First-principles data

We ran rVV10 on YZnPS (R-3m) and found that its lowest q = 0 optical phonon frequency ν_opt (minus sign if imaginary) is 40.44 cm⁻¹.

We ran WC on AuAg4Al (Cmmm) and found that its lowest q = 0 optical phonon frequency ν_opt (minus sign if imaginary) is 71.87 cm⁻¹.